Calculated properties

- InGaSSe, sheet, +1.5% biaxial strain in its plane: PBEsol ionization potential 5.96 eV
- ordered W₀.₅Mo₀.₅O₃, two-dimensional (2D) nanosheet: r²SCAN (remark: doubtful) ionization potential 8.26 eV
- ordered W₀.₅Mo₀.₅Se₂, two-dimensional (2D) nanosheet, biaxial strain ε_∥ = +4.5%: HSE06@PBE ionization potential 5.47 eV
- Cr1 Ge1 Te3, two-dimensional (2D) nanosheet: r²SCAN ionization potential 5.20 eV
- Hf2 Se6 Zr1, two-dimensional (2D) nanosheet, biaxial strain ε_∥ = -1.5%: PBEsol ionization potential 5.31 eV
- Mo1 Se2, two-dimensional (2D) nanosheet, uniaxially strained in-plane by -1.2%, normal to a shortest lattice vector: PBE ionization potential 5.28 eV
- Mg1 O2 Sn1, two-dimensional (2D) nanosheet, uniaxial strain ε_xx = -1.5%, x ∥ shortest lattice vector: PBE (remark: doubtful) ionization potential 3.63 eV
- Bi1 Br4 Li1, two-dimensional (2D) nanosheet: HSE06 ionization potential 7.58 eV
- O1 S2 Sb2, two-dimensional (2D) nanosheet, uniaxial strain of +4.8% in the sheet plane, transverse to the shortest primitive vector, no Poisson relaxation: PBEsol+D3 ionization potential 5.38 eV
- Pt1 Te2, two-dimensional (2D) nanosheet, biaxial strain ε_∥ = +1%: optB88-vdW ionization potential 4.90 eV
- Re1 S4 V1, two-dimensional (2D) nanosheet, uniaxial strain ε_xx = +4.5%, x ∥ shortest lattice vector: optB88-vdW ionization potential 5.60 eV
- Cd1 O6 Pb5, two-dimensional (2D) nanosheet, uniaxially strained in-plane by +1%, normal to a shortest lattice vector: revPBE ionization potential 4.18 eV
- ZrSSe, sheet, on the lattice of SnSSe: MS2 (remark: doubtful) ionization potential 6.20 eV
- Ge1 S1 Se1, two-dimensional (2D) nanosheet, uniaxially strained in-plane by +1.2%, normal to a shortest lattice vector: PW91 (remark: doubtful) ionization potential 5.73 eV
- InS, sheet, -0.75% uniaxial strain in its plane, at right angles to a shortest lattice vector: PBE ionization potential 6.35 eV
- ordered W₀.₅Mo₀.₅S₂, two-dimensional (2D) nanosheet: PBE0@PBE ionization potential 6.42 eV